Computed values

[GGA-PBEsol] GaAl₅As₆ [P3m1, no. 156]: formation energy = -0.41 eV atom⁻¹
[MACE-MPA-0 (machine-learned potential)] SrNi₂As₂ [P4/nmm, no. 129]: formation energy = -0.65 eV atom⁻¹
[PET-OMat-S (machine-learned potential)] BeSc2P2Se [P-6m2]: formation energy = -0.91 eV atom⁻¹
[rev-vdW-DF2] ZnCu₂WO₄ [P4/mmm, no. 123]: formation energy = -0.69 eV atom⁻¹